Ru2Al3 (I4/mmm), interstitial Br, most stable site, Br next to 2 Al and 4 Ru, host Al displaced off the lattice sites
functional: r2SCAN
minimum Br-Al distance: 2.26 angstrom
minimum Br-Ru distance: 2.34 angstrom
off-center displacement of Br from the vacancy at the nearest ideal Al site: 1.54 angstrom